Simulation summary

Q: What does r²SCAN+rVV10 give for a free-standing (111) slab of monoclinic (P21/c) ZrO2 with 5 cation layers (-3% in-plane biaxial strain, unpassivated) (remark: not checked against measurements)?
A: The σ_xx of the identically strained bulk (x ∥ 7.11 Å in-plane lattice vector, tensile > 0) is -12.56 GPa, the σ_22 for bulk material strained to match the film (axis 2 in-plane and perpendicular to the 7.11 Å cell edge, tension positive) is -7.62 GPa, the absolute in-plane shear stress of the equally strained bulk along the 7.11 Å lattice vector is 2.37 GPa, the surface stress along the 7.11 Å cell edge (tensile positive) is 4.64 N/m, the surface stress f_⊥ (perpendicular to the 7.11 Å cell edge, positive for tension) is 0.86 N/m and the absolute in-plane shear surface stress parallel to the 7.11 Å cell edge is 1.94 N/m.